Calculations on Mg/Sn co-substituted wurtzite GaN with cation-site fractions of 8.33% Mg and 8.33% Sn (stress-free, one quasi-random Ga40Mg4Sn4N48 cell, single domain) with HSE06 (remark: not checked against measurements) yield an elastic modulus C11 of 338 GPa, an elastic modulus C12 of 127 GPa, an elastic modulus C13 of 96 GPa, an elastic modulus C33 of 351 GPa and an elastic modulus C44 of 91 GPa. With optB88-vdW//rev-vdW-DF2, we obtain for the OH adsorbate on Rh(111) precovered with acetylacetonate (acac) at an areal density of 1.9 nm⁻² (1.57 nm² cell, acac: acetylacetonate) (remark: the same calculation in rev-vdW-DF2 missed its lab check on clean surfaces; the clean surface's cell may differ in width) a ΔΔE_ads vs. clean surface (positive = weaker binding) of -0.16 eV. With ωB97X-D3(BJ), we obtain for gaseous Y(iPr-fmd)⁺ (doublet, cation of: (N,N'-diisopropylformamidinato)yttrium) a Hirshfeld atomic charge of Y of 0.87 e, a Hirshfeld charge on the N,N'-diisopropylformamidinato ligand of 0.13 e, an unpaired spin population on yttrium from Hirshfeld analysis of 0.95 and a Hirshfeld spin population on the N,N'-diisopropylformamidinato ligand of 0.05. With r²SCAN+rVV10, we obtain for the reaction O-AlMe(OiPr)* + O3 → O-Al(OiPr)(OOOMe)* (oxidant's insertion; following O-H* + AlMe2(OiPr) → O-AlMe(OiPr)* + CH4; the grafted Al is bonded to one O and one OH of the surface) on α-Al₂O₃(0001), hydroxylated, 15.3 bridging OH groups/nm² (1.37 nm² cell) (remark: the saddle covers only a later part of the step; the saddle may be that of another motion) a TS distance between the Al and O atoms that become bonded of 1.81 Å, a TS distance between the C and O atoms that become bonded of 2.86 Å, a d(Al–C) at the TS (bond cleaved) of 3.63 Å and a lower-bound estimate of the transition structure's imaginary frequency of 60 cm^-1. Calculations on an O atom (bonded to 1 Ga and 3 Zn; to 1 Ga and 2 Zn without the defect; 3.17 Å from the defect) at an O vacancy (charge 0; the missing O was bonded to 1 In, 1 Ga and 1 Zn; nearest metals Ga at 1.6 Å, Zn at 1.7 Å, In at 2.3 Å, In at 3.0 Å and Zn at 3.1 Å) in amorphous In-Ga-Zn oxide (In:Ga:Zn = 4:2:3) with r²SCAN (remark: not checked against measurements; a learned potential made the glass; with the core hole its sign may differ) yield an initial-state ΔBE(O 1s) vs. the O mean in the defect-free film of -0.27 eV and an initial-state ΔBE(O 1s) vs. the same atom without the defect of -0.14 eV. Calculations on Si at the As position (Si(As)) in gallium arsenide (GaAs) with DD-RSH-CAM yield a nearest-neighbour Si–Ga distance, charge state 0 of 2.38 Å and a distance of the Si atom from the lattice site, charge 0 of 0.01 Å. With r²SCAN, we obtain for Zn on Ce's site in ceria (CeO2) (space group Fm-3m) a zinc Bader net charge at a total defect charge of +4 of 1.40 e, a zinc Bader net charge at a total defect charge of +3 of 1.40 e, a zinc Bader net charge at a total defect charge of +2 of 1.41 e, a zinc Bader net charge at a total defect charge of +1 of 1.39 e, a zinc Bader net charge at a total defect charge of 0 of 1.39 e and a zinc Bader net charge at a total defect charge of -2 of 1.38 e. Calculations on the etch step (*O)SiF3 + CHF3(g) → *OCHF2 + SiF4(g) (CHF3 breaking the last Si-O back bond; once the site has reacted with 1 HF) on a-SiO₂ with 4.1 F atoms/nm² (at the Si that starts bonded to F at 1.56, F at 1.57, F at 1.57 and O at 1.61 Å, whose 1.61 Å bond breaks, 1.45 nm² cell) with HSE06-D3(BJ)//r²SCAN+rVV10 with a CCSD(T) cluster correction (remark: r2SCAN+rVV10 missed its lab check on barriers; one patch of a glass that a learned potential made; one site of one small amorphous model; the surface is metastable, as it has a lower form) yield a barrier height ΔE‡ above the adsorbed pre-reaction complex of 2.73 eV, an ETS (relative to separated reactants) of 2.56 eV, a reverse barrier from the adsorbed products of 2.80 eV and an overall activation energy (maximum energy rise from any state to any later state, desorption included) of 2.73 eV. Calculations on a rearranged form of amorphous Si3N4 with NH2 and NH, after adsorbing 0.9 HCl per nm² (1.16 nm² cell) with r²SCAN+rVV10 (remark: a rebuilt layer, which a real surface needn't reach; from a provisional projection; one patch of a glass that a learned potential made) yield an ICOHP_avg,before of retained N–Si back bonds for surface N that ends up bonded to 1 added H of -8.10 eV and an avg. ICOHP (N–Si back bonds, intact), after modification, surface N bound to 1 added H of -7.95 eV. With r²SCAN + transition-state theory with r²SCAN vibrations, we obtain for a copper adatom on the (311) face of fcc copper (ideal cut) (remark: this method missed its lab check) a log10 D of the defect itself, not weighted by its concentration, in cm²/s at 300 °C across [01̄1] of -9.2, a log10 of the in-plane surface mass-transfer diffusivity δD perpendicular to [01̄1] in cm³/s at 100 °C of -24.7, a log10 of the in-plane surface mass-transfer diffusivity δD perpendicular to [01̄1] in cm³/s at 300 °C of -19.1 and a log10 of the in-plane surface mass-transfer diffusivity δD perpendicular to [01̄1] in cm³/s at 400 °C of -17.5. With rev-vdW-DF2, we obtain for the surface reaction CH₃CHC(ads) → CH₂CHC(ads) + H(ads) on the Mo/N-terminated (001) plane of β-Mo₂N a C–H distance in the transition state, breaking bond of 1.51 Å, a magnitude of the imaginary frequency at the transition state in the rigid-slab approximation of 857 cm^-1, a Bader charge on the adsorbate in the transition state (net) of -1.14 e and a ZPE(TS) − ZPE(reactant state) of -0.15 eV. Calculations on Cu at the Te position (Cu(Te)) in α-TeO₂ (space group P4₁2₁2, no. 92) with r²SCAN (remark: this charge state isn't settled) yield a nearest-neighbour Cu–O distance, charge state -3 of 1.89 Å and a distance of the Cu atom from the lattice site, charge -3 of 0.82 Å. Calculations on single Li atom on free-standing monolayer 1H-WSe₂ with a single W vacancy (at its deepest site) with r²SCAN+rVV10 yield an out-of-plane position relative to the sheet center plane of 0.00 Å, a QB(Li) of 0.88 e, a local magnetic moment on the Li atom from Hirshfeld partitioning of 0.01 μ_B, a total magnetisation of 1 μ_B and a nearest-neighbour Li–Se distance of 2.60 Å. With r²SCAN on r²SCAN+rVV10 geometries, we obtain for a C atom (bonded to O and S, and to 3 Ru of the surface) of intact adsorbed COS on Ru(0001) with a quarter monolayer of atomic oxygen adsorbed at hcp hollows in a (2×2) arrangement (coverage 0.99 per nm²) (remark: partly dissociated, with a bond stretched by over 18%; at best metastable, as a reacted form is lower) a ground-state Bader charge of C of 0.60 e, a C Bader charge (core-hole state, incl. hole charge) of -0.19 e and an adsorbate Bader electron gain in the core-hole state (overstates charge transfer) of 1.07. Calculations on the reaction [Si(OH)₄] + C₄H₆O₅ ⇌ [Si(C₄H₄O₅)(OH)₂(H₂O)] + H₂O in aqueous solution (ligand, in any protonation state: L-malate) with ωB97M-V/SMD//B3LYP-D4 with no outer waters (remark: not checked against measurements, and ωB97M-V/SMD's mean absolute error on binding constants is 8.1 log units) yield a log10 equilibrium constant (25 °C) of -4.3 and a standard-state reaction Gibbs free energy (25 °C) of 24.3 kJ mol⁻¹. Calculations on Ti(CH3C(CH2)CH3)Cl3 adsorbed on Al-terminated γ-TiAl(110) with r²SCAN+rVV10//rev-vdW-DF2 (remark: the same calculation in rev-vdW-DF2 missed its lab check; some starts fell apart, so it may be short-lived; the slab's lower magnetic state isn't used) yield a formation energy ΔEf with respect to solid titanium and gaseous CH₄, HCl and H₂ of -2.67 eV. With ωB97M-V//ωB97X-D3(BJ), we obtain for gaseous La(SiH3)2 (name: bis(silyl)lanthanum) (remark: not checked against measurements) an AEA (anion rearranges) of 1.76 eV. Calculations on a substrate-free ZrO₂ film with a thickness of 8 cation layers, cut parallel to the (110) plane of the polar Pca21 crystal (polar axis c, with 1 NH3 taken up on each face per 37 Å² cell) with LDA on r²SCAN+rVV10 geometries (remark: not checked against measurements; sensitive to the arrangement of H) yield an absolute electrostatic potential energy difference between the vacuum regions on either side of the slab of 0.00 eV. With HISS, we obtain for near-interfacial oxygen vacancy in the HfO₂/Si(001) system (0.3 Å into the amorphous HfO2 from interface 1, the upper (001) face of Si against HfO2, total charge 0, reaction: among the atoms of the O vacancy + H2, a step that breaks Si-H, Si-H and O-Hf and forms Si-H and Si-H) (remark: one path at one site in one model; not checked against measurements) an initial-state energy relative to the isolated neutral site and gas-phase H₂ of 0.15 eV and a ΔEFS vs. neutral site + H₂(g) of 0.44 eV. With harmonic transition-state theory on r²SCAN+rVV10//rev-vdW-DF2, we obtain for SiF₃CH₃* → SiF₂CH₃* + F* on the Si-terminated tetragonal MoSi₂(112) surface (remark: the same calculation in rev-vdW-DF2 missed its lab check on barriers) a log10 of the rate constant of the forward reaction in s⁻¹ at 200 °C of 1.8, a log10 of the rate constant of the forward reaction in s⁻¹ at 300 °C of 3.6, a log10 of the rate constant of the forward reaction in s⁻¹ at 400 °C of 4.8, a log10(k_rev/s⁻¹) at 300 °C, per site at unit coverages of -3.1 and a log10 γ at 300 °C, γ = reaction probability per gas-surface collision of -9.3. With r²SCAN, we obtain for interstitial H in a stack of amorphous HfO2 between TiN(001) electrodes with 5.2 more O per nm² (6.1 Å from the electrode's outer plane at interface 1, in the amorphous HfO2, 8.6×10¹³ per cm²) (remark: one site in one model; includes a wider rearrangement of the stack; only one void was searched; not checked against measurements) a defect formation energy for electrons exchanged with the electrode Fermi level, with respect to H₂ molecules of -0.36 eV. With r²SCAN, we obtain for an In atom (neighbours O at 2.07, 2.16, 2.22, 2.31 and 2.42 Å; H at 1.88 Å; nearest metal Zn at 3.01 Å; 1.88 Å from the defect) at an O vacancy holding two H (charge 0; as two H on metals; the missing O was bonded to 2 In and 2 Zn; nearest metals Zn at 2.0 Å, In at 2.1 Å, In at 2.2 Å, Zn at 2.5 Å and Zn at 3.4 Å) in amorphous multicomponent oxide with In, Ga and Zn cations in a mole ratio of 2:1:1 (remark: not checked against measurements; a learned potential made the glass; with the core hole its sign may differ) an initial-state ΔBE(In 1s) vs. the In mean in the defect-free film of 0.41 eV and an initial-state ΔBE(In 1s) vs. the same atom without the defect of -0.02 eV. Calculations on a vacancy of O next to interstitial H in α-quartz GeO2 (space group P3121) (charge +1) with r²SCAN (remark: such values missed their lab check) yield an initial-state O 1s core-level binding energy shift relative to the pristine crystal for an atom 2.8 Å from the defect center (higher value of 2 inequivalent site types at that distance) of 0.75 eV, an O 1s binding energy shift from the defect-free crystal in the initial-state approximation, for one atom 2.9 Å from the defect centre (lower value of 2 site types at this distance) of 0.58 eV, an initial-state O 1s core-level binding energy shift relative to the pristine crystal for an atom 2.9 Å from the defect center (higher value of 2 inequivalent site types at that distance) of 0.71 eV, a Ge 2p XPS binding energy shift from the pristine host (initial-state approximation, one atom 3.0 Å away from the defect center) of 1.22 eV, a Ge 2p XPS binding energy shift from the pristine host (initial-state approximation, one atom 3.3 Å away from the defect center) of 0.71 eV and an O 1s XPS binding energy shift from the pristine host (initial-state approximation, one atom 3.4 Å away from the defect center) of 0.79 eV. Calculations on an isolated slab with 8 metal-atom layers built from bulk P42/nmc HfO₂ in the (100) orientation (indexed on a 3.6 × 3.6 × 5.2 Å cell, at -3% biaxial strain, bare) with r²SCAN+rVV10 (remark: not checked against measurements; the film left that phase as it relaxed, and what it became depends on the search) yield a cation layer 1 effective coordination number (layers numbered from the surface, mean of top and bottom) of 5.0, a cation layer 2 effective coordination number (layers numbered from the surface, mean of top and bottom) of 6.6, a cation layer 3 effective coordination number (layers numbered from the surface, mean of top and bottom) of 6.5 and a cation layer 4 effective coordination number (layers numbered from the surface, mean of top and bottom) of 6.6. With r²SCAN+rVV10, we obtain for polar orthorhombic (Pca21) HfO2 with uncompensated vacancies on 1.56% of the O sites (stress-free, Hf32O63 cell, uniform polarization reversal with oxygen crossing the cation planes, through Pbcm) (remark: this method missed its lab check; real films switch at far lower fields) an intrinsic coercive field from the maximum slope of the switching path, forward of 17.0 MV/cm and an intrinsic Ec from the steepest slope of the path (backward) of 17.1 MV/cm. Calculations on the gas-phase abstraction Ni(tmeda)Cl2 + H → Ni(CH3N(CH2)CH2CH2N(CH3)CH3)Cl2 + H2 (tmeda: tetramethylethylenediamine) with PW6B95-D3(BJ)//ωB97X-D3(BJ) (remark: the same calculation in ωB97M-V missed its lab check on transition metals' reaction enthalpies; spin-contaminated) yield a 298 K reaction enthalpy of -96.0 kJ mol⁻¹. With HSE06, we obtain for Li on Zn's site next to N on O's site in InGaZnO4 (space group P2/m) (Ga and Zn ordered in rows, charge -1, spin 1/2, on the O site with 2 Ga and 2 Zn at a mean 2.03 Å, about Cs symmetry, nucleus: N with 2 Ga at 1.90 Å and 1 Zn at 1.96 Å, part of the defect and with the most spin) a Np↑ − Np↓ in the atom's PAW sphere of 0.577 electrons. Calculations on an O atom (bonded to 1 In, 1 Ga and 3 Zn; 3.44 Å from the defect) at interstitial H (charge +1; as a hydroxyl; nearest metals Ga at 2.4 Å, Zn at 2.6 Å, In at 2.6 Å, Ga at 2.7 Å and Zn at 2.9 Å) in amorphous In-Ga-Zn oxide (In:Ga:Zn = 1:3:2) with r²SCAN (remark: such values missed their lab check; a learned potential made the glass) yield an oxygen-17 quadrupolar coupling C_Q of 1.82 MHz and a quadrupolar asymmetry parameter ηQ of 0.25. With rev-vdW-DF2, we obtain for MnP-type PdSi (space group Pnma) (remark: not checked against measurements; counts from a falsely ferromagnetic state of an element) a Gibbs free energy of formation at 200 °C (harmonic approximation) of -0.529 eV atom⁻¹, a Gibbs free energy of formation at 300 °C (harmonic approximation) of -0.531 eV atom⁻¹ and a Gibbs free energy of formation at 400 °C (harmonic approximation) of -0.533 eV atom⁻¹. Calculations on SiH2Cl2 adsorbed on Si-terminated C54-TiSi2(111) precovered with 8.8 Br per nm² (1.36 nm² cell) with RPBE//rev-vdW-DF2 (remark: the same calculation in rev-vdW-DF2 missed its lab check on clean surfaces; the surface itself rearranges; the layer rearranges into a lower form than its reference; an adsorbed state may be short-lived; the search may have missed a lower arrangement of the layer; may include a further rebuilding of the surface; the layer is metastable; it binds differently on the clean surface) yield a ΔΔE_ads vs. clean surface (positive = weaker binding) of -0.21 eV. With DD-PBE0, we obtain for N on O's site in amorphous In-Ga-Zn oxide (In:Ga:Zn = 2:1:3) (at an O site originally bonded to Ga at 1.87 Å, Zn at 1.97 Å, Zn at 2.02 Å, Zn at 2.20 Å, Fermi level at the conduction band minimum, against ½N2 and ½O2) (remark: a learned potential made the glass; not checked against measurements, and a related check on crystals missed; a single hole may be bound too weakly; one site in one model) an E_f (q = 0) of 4.84 eV. Calculations on the metathesis reaction Ni(CH₂CHCH₂)₂ + Al(CH₃)₃ → Ni(CH₂CHCH₂)(CH₃) + Al(CH₂CHCH₂)(CH₃)₂ in the gas phase with collision-limit rate theory on PW6B95-D3(BJ)//ωB97X-D3(BJ) (remark: not checked against measurements; no saddle was found, and the real rate may be far lower; one step's saddle wasn't found in DFT) yield a log10 of an upper limit on the rate constant (cm³ molecule⁻¹ s⁻¹) at 100 °C in the high-pressure limit of -26.8, a log10 of an upper limit on the rate constant (cm³ molecule⁻¹ s⁻¹) at 200 °C in the high-pressure limit of -22.7, a log10 of an upper limit on the rate constant (cm³ molecule⁻¹ s⁻¹) at 300 °C in the high-pressure limit of -19.9 and a log10 of an upper limit on the rate constant (cm³ molecule⁻¹ s⁻¹) at 400 °C in the high-pressure limit of -18.0.